First-principles data

- amorphous Si3N4, surface groups: 4.3 NH2/nm² + 4.3 NH/nm², reaction [C5H7O2]* + Hf(OiPr)4 → OiPr* + [C5H7O2]Hf(OiPr)3 (Hf(OiPr)4 = tetraisopropoxohafnium) at a full inhibitor layer of acetylacetone (enol) (bound by Hacac + NH2* → C5H7O2* + NH3; 3.4 per nm²), less one molecule per cell,, slab cell with a surface area of 1.16 nm²: HSE06-D3(BJ)//r2SCAN+rVV10 (remark: not checked against measurements; its edge-sharing tetrahedra may be unusually reactive; one patch of a glass that a learned potential made; the slab has a lower form) transition-state energy relative to the separated reactants 1.99 eV, reaction energy to the adsorbed products, relative to the separated reactants -0.49 eV, overall energy change of reaction from isolated reactants to isolated products -0.42 eV
- polar orthorhombic (Pca21) HfO2 with Ti on 25% of the cation sites, stress-free, one quasi-random Hf24Ti8O64 cell: r2SCAN+rVV10 mean Ti charge state from Bader partitioning, positive for electron loss 2.36 e, mean Hf charge state from Bader partitioning, positive for electron loss 2.73 e, mean O charge state from Bader partitioning, positive for electron loss -1.32 e
- gas-phase ion-pair formation e⁻ + InCl2(StBu) → InCl(StBu)⁺ + Cl⁻ + e⁻: r2SCAN-D4//ωB97X-D3(BJ) (remark: not checked against measurements) thermodynamic threshold (T = 0 K) 7.29 eV
- F-43m SiGe containing 3.7×10²⁰ cm⁻³ of N_Ge defects (1.56% of Ge sites), ordered alloy, periodic array of neutral dopants, at the undoped r2SCAN lattice, a competing form, site symmetry -43m: DFT-r2SCAN (remark: not checked against measurements) ΔE relative to the most stable form with 3m site symmetry 0.32 eV, average N nearest-neighbor distance 2.048 Å, off-centre displacement of nitrogen 0.00 Å
- oxygen vacancy with incorporated chlorine near the interface between amorphous Al2O3 and the amorphous InGa3Zn2O8 beneath it, within non-crystalline InGa3Zn2O8, 0.3 Å from interface no. 1: HISS (remark: one site in one model; not checked against measurements) dissociation energy for release of a free Cl atom, defect charge q = +1 in both initial and final states 3.33 eV, binding energy of Cl relative to a free Cl atom (positive if bound), Fermi level at the CBM of amorphous InGa3Zn2O8 2.20 eV
- gaseous SiH2Ph, name: dihydrido(phenyl)silicon: B2GP-PLYP-D3(BJ)//ωB97X-D3(BJ) (remark: not checked against measurements) IP_vert 7.37 eV, adiabatic IP 6.65 eV, EA (vertical) 0.97 eV, adiabatic electron affinity 1.41 eV, vertical detachment energy of the anion 1.86 eV
- CCHC(C)O on the (321) surface of molybdenum: rev-vdW-DF2 (remark: this method missed its lab check) formation energy referenced to gas-phase CH4, H2O and H2 2.81 eV
- F-43m SiGe containing 3.7×10²⁰ cm⁻³ of Tl_Ge defects (1.56% of Ge sites), atomically ordered alloy, neutral dopants on a regular lattice, r2SCAN cell of the dopant-free crystal, SOC off: TASK on r2SCAN geometries (remark: not checked against measurements) valence band maximum relative to the Fermi level in the undoped crystal with the same hole density and a uniform neutralising background 0.213 eV
- reaction 5/2 [Al(N(CH3)2)3]2(g) + [NiCl2]2(g) → Ni2Al3(s) + 2 Al(N(CH3)2)Cl2(g) + 13/2 HN(CH3)2(g) + 13/2 CH3NCH2(g): RPBE//rev-vdW-DF2 (remark: this method missed its lab check, putting depositions too far uphill) ΔEel for the reaction 1.47 eV, ΔrG at 200 °C, pi = 1 bar for every gas -8.43 eV, ΔrG at 300 °C, pi = 1 bar for every gas -10.33 eV, ΔrG at 400 °C, pi = 1 bar for every gas -12.21 eV
- chlorine at the coincidence-lattice interface of rhodium (111) with the nitrogen-terminated (0001) face of WC-type TaN, one solute atom per 1.00 nm², with TaN strained 1.5% and 1.5% to fit a 16:13 surface-cell match at 13.9° rotation: DFT-r2SCAN (remark: not checked against measurements; an idealized interface, with no sites tried inside the TaN; the fracture surfaces are metastable; the host has moments that may be an artifact) free-surface segregation energy in rhodium, solute on the Rh fracture surface, referenced to a bulk substitutional site (negative if bound) -5.00 eV
- a-HfO2 with a surface OH coverage of 6.7 per nm², reaction C3H7Cl2OSi* + H2O → C3H8Cl2OSi + OH* at a full inhibitor layer of trichloro(propyl)silane (bound by Si(nPr)Cl3 + H* → SiC3H7Cl2* + HCl; 2.5 per nm²), at a gas pressure of 10 Pa, in a 1.19 nm² simulation cell: transition-state theory on HSE06-D3(BJ)//r2SCAN+rVV10 (remark: r2SCAN+rVV10 missed its lab check on layers' densities and losses; one patch of a glass that a learned potential made; the loss may only thin the layer) log10 of the net rate per site in s⁻¹ at 150 °C, ignoring competing reactions -5.7, log10 of the net rate per site in s⁻¹ at 250 °C, ignoring competing reactions -3.4, log10 of the net rate per site in s⁻¹ at 350 °C, ignoring competing reactions -2.4, log10 of the net rate per site in s⁻¹ at 450 °C, ignoring competing reactions -2.0
- O vacancy near the amorphous Al2O3/amorphous InGaZnO4 interface, z = 3.8 Å into a-InGaZnO4 (z = 0 at interface 1), bonding neighbors: 3 Ga: HISS (remark: one site in one model; shallow levels aren't counted; a nearby site is lower; a lower state of another sort isn't counted; a lower structure may be missing) thermodynamically stable charge state with EF at the valence band maximum of amorphous InGaZnO4 2 e, thermodynamically stable charge state for EF at the a-InGaZnO4 CBM 0.00 e
- gas-phase reaction Zn(MeCp)2 → Zn(MeCp) + MeCp: ωB97M(2)//PBE0-D3(BJ) (remark: not checked against measurements) DH_298 (bond dissociation enthalpy) 248.0 kJ/mol
- polar orthorhombic (Pca21) HfO2 with Gd on 6.25% of the cation sites and Nb on 6.25% of the cation sites, stress-free, one quasi-random Hf28Gd2Nb2O64 cell, single domain, axis 1 the long one and 3 along the polarization as counted from fluorite: r2SCAN+rVV10 (remark: not checked against measurements) 33 component of the piezoelectric strain tensor d -2.4 pm/V, 31 component of the piezoelectric strain tensor d -3.1 pm/V, 32 component of the piezoelectric strain tensor d -1.9 pm/V, 15 component of the piezoelectric strain tensor d -2.6 pm/V, 24 component of the piezoelectric strain tensor d 7.6 pm/V, film piezoelectric modulus d33,f under substrate clamping, along c -3.93 pm/V
- Mn cluster (n = 3) deposited on α-cristobalite SiO2(101) with 4.9 Q³ (single) silanols per nm², lowest-energy structure found, unreacted with the surface: DFT-PBEsol (remark: the same calculation in r2SCAN+rVV10 missed its lab check; rests on an intact structure that is metastable against reacting with the surface) −E_form per atom of the adsorbed cluster, relative to isolated adatoms (positive = stable) 0.76 eV, dissociation energy for loss of one atom as an isolated adatom 1.61 eV, cohesive energy per atom of the adsorbed cluster, including its bonding to the surface, vs. free atoms (positive = bound) 1.25 eV
- ordered Hf0.5Zr0.5O2 (#7), C substitutional on O, polar orthorhombic phase, Hf and Zr in alternate (001) planes, charge +1, spin 1/2, on the O site with 2 Hf and 2 Zr at a mean 2.19 Å, about C1 symmetry, nucleus: Hf with 6 O at 2.06 to 2.25 Å and 1 C at 2.36 Å, 2.36 Å from the atom with the most spin: DD-PBE0 on HSE06 geometries (remark: this charge is never the stable one) net spin within the atom's Voronoi cell 0.053 electrons